First-principles data

Compound	Space group	System	Method	Remark	Defect formation energy with EF halfway between the VBM and CBM [eV]
orthorhombic Cs(NH3)NH2	Pnma, No. 62	Ba_{Cs}, in equilibrium with the phases into which the crystal would decompose	r²SCAN with HSE06 band edges	further charges may be stable	-0.13
La2Hf2O7 pyrochlore	-	N_{O}, site 8a at 0.12 0.12 0.12, in the growth that favours it most	r²SCAN with HSE06 band edges	-	1.10
orthorhombic SrTiO3	Imma, No. 74	Nb_{Ti}, in the growth that favours it most	r²SCAN with HSE06 band edges	further charges may be stable; By its imaginary polar vibration the perfect crystal would distort at 0 K, and these numbers are for the undistorted form	-1.56
cristobalite-type BAsO4	I-4	interstitial B, in the growth that favours it most	r²SCAN with HSE06 band edges	further charges may be stable	3.07
orthorhombic Ta2Ni3S8	Pbam, No. 55	Mn_{Ni}, site 4g at 0.15 0.27 0, in the growth that favours it most	r²SCAN with HSE06 band edges	-	0.34
ferroelectric orthorhombic HfO2	-	Na_{Hf}, in the growth that favours it most	r²SCAN with HSE06 band edges	further charges may be stable	-0.27
monoclinic RbBiCr4O14	P21/c, No. 14	Sn_{Bi}, in equilibrium with the phases into which the crystal would decompose	r²SCAN with HSE06 band edges	-	0.98
monoclinic Cd3O2S	Cc, No. 9	Mn_{Cd}, site 4a at 0.06 0.23 0.51, in the growth that favours it most	r²SCAN with HSE06 band edges	-	0.03
Na3As-type Li3P	-	Cu_{i}, in the growth that favours it most	r²SCAN with HSE06 band edges	-	0.48
Be2TeSe	I-42d	interstitial Te, in the growth that favours it most	r²SCAN with HSE06 band edges	-	4.06
rhombohedral BaZr(BO3)2	R-3, No. 148	Al_{Zr}, in the growth that favours it most	r²SCAN with HSE06 band edges	further charges may be stable	0.04
BeAl2SiN4	I-42m	P on Si's site, in the growth that favours it most	r²SCAN with HSE06 band edges	-	-0.62